Computed values

tetragonal P42/nmc HfO2 with La and Ta substituting 3.12% and 3.12% of the cations, respectively (cell and ions relaxed to zero stress, single Hf30LaTaO64 SQS cell) was studied in HSE06 on r²SCAN+rVV10 geometries (remark: not checked against measurements; the tetragonal cell is distorted, and is tetragonal only on average), where its highest occupied state relative to that of the ferroelectric Pca2_1 phase (anion alignment) equals -0.14 eV and its E_CBM − E_CBM(polar Pca21 phase), aligned at the anions equals 0.15 eV.

antipolar Pbca HfO2 co-doped with 6.25% Y and 3.12% Ce on the cation sublattice and charge-compensated by 1.56% vacancies on the O sublattice (cell and ions relaxed to zero stress, single Hf29Y2CeO63 SQS cell) was studied in HSE06 on r²SCAN+rVV10 geometries (remark: not checked against measurements), where its highest occupied state relative to that of the ferroelectric Pca2_1 phase (anion alignment) equals -0.09 eV and its E_CBM − E_CBM(polar Pca21 phase), aligned at the anions equals -0.05 eV.

gadolinium–scandium co-doped tetragonal ZrO2 (P42/nmc), on 3.12% and 3.12% of cation sites respectively, with 1.56% of O sites vacant as compensation (cell and ions relaxed to zero stress, single Zr30GdScO63 SQS cell) was studied in HSE06 on r²SCAN+rVV10 geometries (remark: not checked against measurements; 4f levels left out), where its highest occupied state relative to that of the ferroelectric Pca2_1 phase (anion alignment) equals -0.11 eV and its E_CBM − E_CBM(polar Pca21 phase), aligned at the anions equals 0.55 eV.

Within HSE06 on r²SCAN+rVV10 geometries, In-Nb co-doped m-ZrO2 (P21/c), 6.25 cat% In and 6.25 cat% Nb (cell and ions relaxed to zero stress, single Zr28In2Nb2O64 SQS cell) (remark: not checked against measurements) is found to have a highest occupied state relative to that of the ferroelectric Pca2_1 phase (anion alignment) of -0.01 eV and an E_CBM − E_CBM(polar Pca21 phase), aligned at the anions of -0.10 eV.

Within HSE06 on r²SCAN+rVV10 geometries, antipolar orthorhombic (Pbca) ZrO2 with Y on 12.5% of the cation sites and compensating vacancies on 3.12% of the O sites, with the dopants filling adjacent cation planes in turn, normal to the polar phase's a axis (Zr28Y4O62 periodic cell, no epitaxial constraint, relaxed lattice) (remark: not checked against measurements; the polar phase is strongly distorted) is found to have a highest occupied state relative to that of the ferroelectric Pca2_1 phase (anion alignment) of -0.06 eV and an E_CBM − E_CBM(polar Pca21 phase), aligned at the anions of -0.16 eV.

Er:ZrO2 in the antipolar Pbca phase, 18.8 cation% Er, with compensating V_O on 4.69% of O sites (cell and ions relaxed to zero stress, single Zr26Er6O61 SQS cell) was studied in HSE06 on r²SCAN+rVV10 geometries (remark: not checked against measurements; the polar phase is strongly distorted; a more distorted form of the stress-free polar phase is lower; the antipolar phase is strongly distorted; a more distorted form of the stress-free antipolar phase is lower; 4f levels left out), where its highest occupied state relative to that of the ferroelectric Pca2_1 phase (anion alignment) equals -0.01 eV and its E_CBM − E_CBM(polar Pca21 phase), aligned at the anions equals -0.01 eV.

antipolar orthorhombic (Pbca) ZrO2 with Gd on 12.5% of the cation sites, Ge on 6.25% of the cation sites and compensating vacancies on 3.12% of the O sites (stress-free, one quasi-random Zr26Gd4Ge2O62 cell) was studied in HSE06 on r²SCAN+rVV10 geometries (remark: not checked against measurements; the polar phase is strongly distorted; 4f levels left out), where its highest occupied state relative to that of the ferroelectric Pca2_1 phase (anion alignment) equals -0.05 eV and its E_CBM − E_CBM(polar Pca21 phase), aligned at the anions equals -0.22 eV.

non-polar orthorhombic (Pbcn) Hf0.5Zr0.5O2 with Bi on 12.5% of the cation sites and compensating vacancies on 3.12% of the O sites (stress-free, one quasi-random Hf14Zr14Bi4O62 cell) was studied in HSE06 on r²SCAN+rVV10 geometries (remark: not checked against measurements), where its highest occupied state relative to that of the ferroelectric Pca2_1 phase (anion alignment) equals -0.14 eV and its E_CBM − E_CBM(polar Pca21 phase), aligned at the anions equals 0.14 eV.

Within HSE06 on r²SCAN+rVV10 geometries, Ce:HfO2, tetragonal P42/nmc, 6.25% cation-site substitution, dopants ordered into adjacent cation planes in turn perpendicular to the polar-phase b axis (Hf30Ce2O64 periodic cell, no epitaxial constraint, relaxed lattice) (remark: not checked against measurements) is found to have a highest occupied state relative to that of the ferroelectric Pca2_1 phase (anion alignment) of -0.16 eV and an E_CBM − E_CBM(polar Pca21 phase), aligned at the anions of 0.08 eV.

Within HSE06 on r²SCAN+rVV10 geometries, monoclinic (P21/c) Hf0.5Zr0.5O2 with Gd on 6.25% of the cation sites and F on 3.12% of the anion sites (stress-free, one quasi-random Hf15Zr15Gd2O62F2 cell) (remark: not checked against measurements; 4f levels left out) is found to have a highest occupied state relative to that of the ferroelectric Pca2_1 phase (anion alignment) of 0.00 eV and an E_CBM − E_CBM(polar Pca21 phase), aligned at the anions of -0.24 eV.

lanthanum and scandium co-doped monoclinic HfO2 (P21/c) on 6.25% and 6.25% of cation sites respectively, with 3.12% of O sites vacant for charge compensation (cell and ions relaxed to zero stress, single Hf28La2Sc2O62 SQS cell) was studied in HSE06 on r²SCAN+rVV10 geometries (remark: not checked against measurements), where its highest occupied state relative to that of the ferroelectric Pca2_1 phase (anion alignment) equals -0.06 eV and its E_CBM − E_CBM(polar Pca21 phase), aligned at the anions equals 0.54 eV.

antipolar orthorhombic (Pbca) HfO2 with Zr on 75% of the cation sites (stress-free, one quasi-random Zr24Hf8O64 cell) was studied in HSE06 on r²SCAN+rVV10 geometries (remark: not checked against measurements), where its highest occupied state relative to that of the ferroelectric Pca2_1 phase (anion alignment) equals -0.12 eV and its E_CBM − E_CBM(polar Pca21 phase), aligned at the anions equals -0.18 eV.